Calculated properties

Compound & Space group & System & Method & Remark & Result \\
\hline
aqueous cleavage of the Si-Si bond of SiF3-SiH2BH3⁻ (a cluster model of boron-doped silicon) by F⁻ & - & 1 M etchant, 3 more waters treated explicitly, associative channel & ωB97M-V/C-PCM//B3LYP-D4 & this method missed its lab check; continuum solvation is poor at so high a charge & G(reactant complex) − G(separated reactants) at 25 °C 45.2 kJ mol⁻¹; ΔG(INT) vs. separated reactants (adduct, 25 °C) 15.0 kJ mol⁻¹; Gibbs energy of the second transition state relative to the separated reactants (Si-O forms, Si-Si breaks and H transfer, 25 °C) 129.5 kJ/mol; G$_{rel}$ of the product complex (25 °C, reference: infinitely separated reactants) -111.4 kJ mol⁻¹ \\
wurtzite GaN co-doped with Sr (4.17% of cation sites) and Hf (4.17% of cation sites) & - & zero stress, single Ga$_{44}$Sr$_{2}$Hf$_{2}$N$_{48}$ SQS, lowest-energy unconstrained switching path found, 48 f.u. reversed & HSE06 on r2SCAN+rVV10 geometries & not checked against measurements & polarization switching barrier 95.0 meV per formula unit \\
interstitial H in amorphous InGaZnO4 of low density (4.75 g/cm³) & - & 168-atom sample no. 5 & r2SCAN + transition-state theory & a learned potential made the glass; not checked against measurements & proton/deuteron diffusivity ratio (100 °C) 2.2; proton/deuteron diffusivity ratio (200 °C) 1.9 \\
reaction TiCpCl3* → TiCl3* + (Cp)* on Si-terminated C54-TiSi2(111) precovered with 3.3 (Cp) per nm² & - & lateral cell area: 1.82 nm² & harmonic transition-state theory on rev-vdW-DF2 & this method missed its lab check on clean surfaces' barriers; only an estimate, as no saddle converged; may be too fast, as any rise to the separated fragments isn't counted & log10 of the forward rate coefficient in s⁻¹ at 200 °C -13.1; log10 of the forward rate coefficient in s⁻¹ at 300 °C -8.4; log10 of the forward rate coefficient in s⁻¹ at 400 °C -5.0; log10(s$_{r}$) at 300 °C, with s$_{r}$ the reactive sticking coefficient without blocking by the layer -20.4 \\
α-Al2O3 & R-3c & F on O's site next to La on Al's site, in its lowest form at each charge & DD-r2SCAN & not checked against measurements & lowest of the three principal elastic dipole components, charge -1, Fermi level pinned to the VBM (positive = lattice dilation) 16.3 eV; intermediate principal value of the elastic dipole tensor (positive = expansive) for charge state -1, Fermi level at the VBM 47.2 eV; highest principal component of the elastic dipole tensor, P$_{max}$ (charge state -1, Fermi level at the valence band maximum, positive for expansion of the host) 50.4 eV \\
cubic yttria & - & defect pair of an Y vacancy and a H interstitial defect, defect charge -1, S = 1/2, Y position (6 × O, d$_{avg}$ = 2.28 Å), ~C1 point symmetry & DD-PBE0 on HSE06 geometries & this charge is never the stable one & total spin-up minus spin-down population of the H atoms 0.00 electrons; total spin-up minus spin-down population of the O atoms 1.02 electrons; total spin-up minus spin-down population of the Y atoms -0.03 electrons \\
4H-SiC & P63mc & B on Si's site next to Mg on Si's site, on the quasi-cubic site of Si and the quasi-cubic site of Si, net spin 2 μB at charge -1 and 1 μB at charge -2 & DFT-HSE06 & the spin is unsure; such energies were too low in their lab check & classical (Franck-Condon) emission energy for radiative electron capture at charge -1 1.72 eV; vertical photoionisation energy for electron release from charge state -2 2.40 eV; vertical emission energy for radiative hole capture at charge state -2 0.74 eV; vertical photoionization energy for hole emission from charge state -1 1.42 eV \\
gaseous SiF3(NEt2) & - & name: (diethylamino)trifluorosilane & CCSD(T)//ωB97X-D3(BJ) & not checked against measurements; the ion is at best metastable & anion vertical detachment energy 1.64 eV \\
an O vacancy near the interface of amorphous La2O3 on amorphous HfO2 & - & 0.5 Å into the amorphous HfO2 from interface 1, at a site bonded to 2 Hf + 2 La & HISS & one site in one model; the same calculation in HSE06 missed its lab check & ε(+1/0) − E$_{VBM}$, a-La$_{2}$O$_{3}$ 4.17 eV \\
indium zinc oxide (amorphous, 1 In per 2 Zn) & - & O atom (bonded to 1 In and 3 Zn; 2.84 Å from the defect) at interstitial H (charge -1; as H on metal; nearest metals Zn at 1.6 Å, Zn at 1.7 Å, Zn at 3.2 Å, Zn at 3.2 Å and Zn at 3.2 Å) & LAK on r2SCAN geometries & such values missed their lab check; a learned potential made the glass; usually not the lowest form at this charge & ¹⁷O quadrupole coupling constant (C_Q) -2.13 MHz \\
polar orthorhombic hafnia & #29 & defect pair of Ti on the Hf site and Zr on the Hf site, charge -1, spin 1/2, about C1 symmetry, nucleus: Ti with 7 O at 2.03 to 2.39 Å, part of the defect and with the most spin & DFT-HSE06 & transition-metal guests' couplings missed their lab check; much of the isotropic part may be the PAW potential's error; the electron may be partly the host's own; the orbital term is left out, and may be large & principal titanium-47 hyperfine parameter closest to zero 20.3 MHz; ⁴⁷Ti hyperfine matrix eigenvalue with the second-largest absolute value 32.6 MHz; largest-magnitude principal value of the ⁴⁷Ti hyperfine tensor 80.0 MHz; core-polarization contribution to the ⁴⁷Ti isotropic hyperfine coupling 62.0 MHz \\
interstitial Ni in densified vitreous SiO$_{2}$ & - & ε$_{F}$ = E$_{g}$/2, referenced to the VBM & DFT-r2SCAN & not checked against measurements; the glass is a bond-switching model & minimum-energy charge state q 1 e \\